formula & space group & case & theory & remark & result \\
\hline
CaAg$_{2}$SiS$_{4}$ & I$\bar{4}$2m & - & DFT (LDA) & - & calculated band gap 1.51 eV \\
CuInSn & R$\bar{3}$m & - & hybrid DFT (HSE06) & doubtful: it includes the strain energy of another functional's geometry & ΔE relative to F$\bar{4}$3m 6.57 meV/atom \\
Ta4CN & C2/m & - & DFT-PBEsol & - & incompressibility 281 GPa \\
Sc$_{3}$GaAlN$_{5}$ & R3m & uniaxial strain ε = +3% along [0001] & DFT (r2SCAN) & - & calculated lowest direct bandgap 2.893 eV \\
CoNiAl$_{2}$ & P4/mmm & - & hybrid DFT (HSE06) & - & ΔH$_{f}$ -0.57 eV atom⁻¹ \\
GePb$_{2}$Si$_{2}$C$_{4}$Sn & P1 & - & PET-MAD-S 1.6 (machine-learned potential) & without LO-TO splitting & highest-frequency Γ mode without LO–TO splitting 730 cm-1 \\
CuAgHgSnS$_{4}$ & I$\bar{4}$ & (001) biaxial strain, ε = +1.5% & hybrid DFT (HSE06) & - & atomic volume 23.3 Å^3/atom \\
Sr$_{2}$SeTe & R$\bar{3}$m & - & DFT (r2SCAN) & - & atomic volume 34.2 Å^3/atom \\